First-principles data

hafnium zirconium nitride Hf₆Zr₂N (space group Fm3̄m), (111) facet, 15.4 Å thick film | PBEsol | surface energy 1.91 J/m2
VCuAl (space group P4/nmm), (001) surface, 8.4 Å film | LDA (remark: doubtful: it includes the strain energy of another functional's geometry) | surface energy 1.99 J/m2
(100)-oriented Cs₃VO₂S₂ surface (space group Imm2), 9.8 Å thick film | r2SCAN (remark: doubtful: the cells may differ in a second way, such as a distortion that only some of them made, so their differences needn't come from the stated change) | surface energy 0.12 J/m2
(110)-oriented intermetallic Nb₅CrMn₄ surface (space group P4/mmm), 6.4 Å thick film | HSE06 (remark: doubtful: it includes the strain energy of another functional's geometry) | surface energy 1.26 J/m2
InSn3Se4 (space group P4/mmm), (110) surface, 11.8 Å film | LDA (remark: doubtful: it includes the strain energy of another functional's geometry) | surface energy 0.30 J/m2
yttrium chromium carbide Y₂Cr₂C₃ (space group C2/m), (010) facet, 5.0 Å thick film | HSE06 (remark: doubtful: it includes the strain energy of another functional's geometry) | surface energy 2.02 J/m2
potassium yttrium oxide KYO₂ (space group P6₃/mmc), (112̄0) facet, 8.6 Å thick film | PET-OMat-S+D3(BJ) (machine-learned potential) | surface energy 1.30 J/m2
(100)-oriented intermetallic Pu₂Rh₂In surface (space group P4/mbm), 7.4 Å thick film | MACE-MPA-0 (machine-learned potential) | surface energy 1.16 J/m2
yttrium palladium telluride Y₅PdTe₄ (space group I4/m), (110) facet, 13.4 Å thick film | HSE06 (remark: doubtful: it includes the strain energy of another functional's geometry) | surface energy 0.52 J/m2
(110)-oriented Al₂NP surface (space group Pmc2₁), 15.1 Å thick film | HISS (remark: doubtful: it includes the strain energy of another functional's geometry) | surface energy 0.94 J/m2
Ta2PtPd4 (space group C2/m), (100) surface, 8.9 Å film | SOGGA (remark: doubtful: it includes the strain energy of another functional's geometry) | surface energy 2.52 J/m2
(010)-oriented Hf₂ZrCN₂ surface (space group Immm), 11.4 Å thick film | PBEsol | surface energy 1.76 J/m2
barium silver phosphide BaAgP (space group P6₃/mmc), (112̄0) facet, 8.9 Å thick film | PBEsol | surface energy 0.84 J/m2
LaZnPS (space group R-3m), (11-20) surface, 6.5 Å film | HISS (remark: doubtful: it includes the strain energy of another functional's geometry) | surface energy 0.59 J/m2
yttrium iron silicide YFeSi (space group P4/nmm), (100) facet, 10.0 Å thick film | PET-OMat-S (machine-learned potential) | surface energy 1.60 J/m2
(100)-oriented intermetallic Ta₃Pd surface (space group Cmmm), 10.3 Å thick film | HSE06 (remark: doubtful: it includes the strain energy of another functional's geometry) | surface energy 2.70 J/m2